LaMgAuGe2 (lanthanum magnesium gold germanide) (I-4m2) / DFT (r2SCAN) / Ge–Ge nearest-neighbor distance 2.49 Å / nearest-neighbour bond length d(Au–Ge) 2.68 Å / nearest-neighbour bond length d(Mg–Ge) 2.68 Å / nearest-neighbour bond length d(La–Ge) 3.30 Å
Mg2ScTi3S8 (magnesium scandium titanium sulfide) (R-3m) / DFT (r2SCAN) / mean Bader charge on magnesium atoms 1.68 e / mean Bader charge on scandium atoms 1.89 e / mean Bader charge on titanium atoms 1.75 e / mean Bader charge on sulfur atoms -1.31 e
Zr5Fe4Rh (P4/mmm) / DFT (r2SCAN) / L* 76 / CIELAB a* 1 / b* 1 / CIE 1976 a,b chroma 2
InCrF3 (indium chromium fluoride) (C2/m) / r²SCAN+U+rVV10 / density of states effective mass for electrons 2.1 m₀ / effective density of states for electrons at T = 300 K 7.8e+19 per cm³ / ΔE to next CB (same spin) 0.03 eV / hole effective mass 1.3 m₀ / hole DOS effective mass 4.3 m₀ / effective valence band density of states (300 K) 2.2e+20 per cm³
Sc10Bi3Te3 (scandium bismuth telluride) (P-62m) / DFT (r2SCAN) / 3d orbital population per Sc atom (occupied states) 2.1 / occupied Sc 3d band center relative to the Fermi level -1.68 eV / 6s orbital population per Bi atom (occupied states) 1.6 / occupied Bi 6s band center relative to the Fermi level -11.87 eV / 6p orbital population per Bi atom (occupied states) 3.9 / occupied Bi 6p band center relative to the Fermi level -3.47 eV
CaGd2Po4 (P2/m) / r²SCAN+rVV10 shifted to the HSE06 gap / principal refractive index at 589 nm (axis inclined 35° to c) 3.64 / refractive index at 589 nm for light polarized along b 4.00 / index of refraction at 17° to the a-axis for a wavelength of 589 nm 4.63
AgCoPdO4 (silver cobalt palladium oxide) (Imma) / r²SCAN+U / splitting of the top two valence bands 0.07 eV
C5HBrClN3S (P21/c) / r²SCAN+rVV10 / 3p orbital population per S atom (occupied states) 3.1 / band center ε_3p − E_VBM of occupied S states -4.25 eV / 4p orbital population per Br atom (occupied states) 5.0 / band center ε_4p − E_VBM of occupied Br states -2.19 eV / 3p orbital population per Cl atom (occupied states) 5.0 / band center ε_3p − E_VBM of occupied Cl states -3.12 eV